{"formula": "Pd3NiSn2Sb6", "sg": "R-3", "case": "+0.5% biaxial strain in the (10-10) plane", "xc": "BEEF-vdW", "density of electronic states g(E) within roughly 0.4 eV on either side of the Fermi level [states/eV per atom]": 0.438}
{"formula": "Li4PtO4", "sg": "I4/m", "xc": "HSE06 hybrid DFT", "remark": "doubtful: it relaxed to a cell whose proportions differ from the given one's by over 8%", "heat of formation [eV/atom]": -1.40}
{"formula": "SnSi6CGe6", "sg": "R3m", "xc": "MACE-MPA-0 (machine-learned potential)", "remark": "without LO-TO splitting", "highest-frequency Γ mode without LO–TO splitting [cm^-1]": 536}
{"formula": "ordered Sc2Te0.5Se2.5", "sg": "C2", "case": "+1.2% uniaxial strain parallel to [100]", "xc": "r2SCAN meta-GGA", "hole effective mass mh* harmonically averaged over directions [m_0]": 0.397, "energy relative to the unstrained structure [meV per atom]": 0.800, "σ (uniaxial, tension positive) [GPa]": 0.887}
{"formula": "Au2AgSn4", "sg": "R-3m", "case": "external pressure of 6 GPa", "xc": "r2SCAN meta-GGA", "density of electronic states g(E) within roughly 0.2 eV on either side of the Fermi level [states/eV per atom]": 0.358}
{"formula": "B19 VPt", "case": "external pressure of 10 GPa", "xc": "DFT (PBEsol)", "density of electronic states g(E) within roughly 0.2 eV on either side of the Fermi level [states/eV per atom]": 0.928, "average vF [10⁵ m/s]": 3.300}
{"formula": "NaCrTe2", "sg": "P-3m1", "xc": "r2SCAN meta-GGA", "elastic Debye temperature θD [K]": 241.8}
{"formula": "AlCoNi2C", "sg": "P4/mmm", "xc": "PET-OMat-S (machine-learned potential)", "bulk elastic modulus [GPa]": 211}